DFT results

Hf2CN4 in P-3m1, trigonal | HISS+SOC | calculated min. direct gap 4.383 eV
AgCuIn2Sn2S8 in Imm2, orthorhombic, neutral interstitial tin (Sn_i), supercell of 28 atoms | DFT-PBEsol | largest displacement of a host atom 2.228 Å
SrSi2-type BaSi2, substitutional germanium impurity at the silicon site (Ge_Si), 1 of 32 replaced | DFT-r2SCAN | substitutional energy -0.2 eV
GdSi in Pnma, orthorhombic, (0 1 0) surface, film thickness 7.7 Å | DFT-PBEsol | mean nearest-neighbour distance 2.680 Å | slab thickness d between the centres of the outermost atoms 5.868 Å | min. internuclear distance 2.383 Å
Ta2Se in P4/nmm, tetragonal, substitutional lead impurity at the tantalum site (Pb_Ta) (13-fold site), 1 of 16 replaced | r2SCAN+rVV10 | a-axis lattice constant 3.414 Å | c 10.01 Å | doped-site bond distance d_avg, averaged over the 13 nearest neighbours 3.070 Å | change in average atomic volume 3.075 %
Ba3Zr2TaO9 in P-3m1, trigonal, substitutional nitrogen impurity at the oxygen site (N_O) (next to 2 Zr), 1 of 18 replaced | r2SCAN+rVV10 | substitutional energy 2.8 eV
MnAl3 in I4/mmm, Zn substituting for Al (site 1 of 2), 1 in 27 | DFT-PBEsol | total spin moment per cell 15.21 μ_B | maximum spin magnetic moment on a single atom 1.827 μ_B
Li2TlAsS4 in I-42m, (100) surface, 13.2 Å film | DFT-HSE06 | mean nearest-neighbour distance 2.365 Å | slab thickness d between the centres of the outermost atoms 12.35 Å | min. internuclear distance 2.138 Å